r2SCAN meta-GGA run on calcium iridate (space group R-3) finished: elastic tensor component C15 = 2.2 GPa